DFT results

Q: What does DFT (PBEsol) give for InGa2P3 [C2/m] (remark: doubtful)?
A: The electron effective mass is 0.24 m_e.

Task: estimate the rev-vdW-DF2 result for HfZrCl₈ [P2] (remark: doubtful).
Answer: electron effective mass 5.20 m_e

Task: estimate the DFT (r2SCAN) result for Y₃In₃Se₂S₄ [P1] (remark: doubtful: this method may have relaxed the cell to another structure than the given one).
Answer: electron effective mass 0.47 m_e

Q: What does DFT-LDA give for Li2HPS4 [P1]?
A: The electron effective mass is 1.32 m_e.